When Al3Sc [Pm-3m] (L1_2, 8 GPa constant pressure, tensile load along [100], other stress components relaxed, stress and strain referenced to the state under pressure) is calculated with r2SCAN (remark: past the first instability in r2SCAN), the deformation enthalpy at 47.5% elongation is 946.7 meV per atom. We ran r2SCAN on TaAl3 [I4/mmm] (D022 structure, under a constant hydrostatic tension of 2 GPa, in shear on (001) along [010], other stresses relaxed, stress and strain counted from the hydrostatic state) (remark: past the first instability in r2SCAN) and found that its enthalpy change on shearing to 21% strain at constant pressure is 203.6 meV per atom, its enthalpy change on shearing to 24.5% strain at constant pressure is 261.1 meV per atom, its enthalpy change on shearing to 28% strain at constant pressure is 320.7 meV per atom, its enthalpy change on shearing to 29.7% strain at constant pressure is 349.2 meV per atom, its enthalpy change on shearing to 31.5% strain at constant pressure is 378.7 meV per atom and its enthalpy change on shearing to 33.2% strain at constant pressure is 406.2 meV per atom. We ran r2SCAN on NiAl [Pm-3m] ([100] tensile test under a steady hydrostatic tensile preload of 2 GPa, otherwise free to deform, stress and strain zeroed after preloading) and found that its deformation enthalpy at 30% elongation is 177.7 meV per atom, its deformation enthalpy at 32.5% elongation is 209.1 meV per atom, its deformation enthalpy at 35% elongation is 245.3 meV per atom and its deformation enthalpy at 37.5% elongation is 286.1 meV per atom. We ran r2SCAN on BAs [F-43m] ((111)[11-2] shear at a constant hydrostatic pressure of 4 GPa, other stress components relaxed, stress and strain relative to the hydrostatic state) and found that its enthalpy change on shearing to 21% strain at constant pressure is 186.2 meV per atom, its enthalpy change on shearing to 24.5% strain at constant pressure is 240.5 meV per atom, its enthalpy change on shearing to 28% strain at constant pressure is 298.0 meV per atom, its enthalpy change on shearing to 31.5% strain at constant pressure is 357.6 meV per atom, its enthalpy change on shearing to 35% strain at constant pressure is 418.8 meV per atom and its enthalpy change on shearing to 38.5% strain at constant pressure is 481.0 meV per atom. When InAs [F-43m] ((111)[11-2] shear test under a steady hydrostatic tensile preload of 2 GPa, otherwise free to deform, stress and strain zeroed after preloading) is calculated with r2SCAN, the enthalpy change on shearing to 42% strain at constant pressure is 231.5 meV per atom, the enthalpy change on shearing to 45.5% strain at constant pressure is 259.2 meV per atom and the enthalpy change on shearing to 49% strain at constant pressure is 286.0 meV per atom.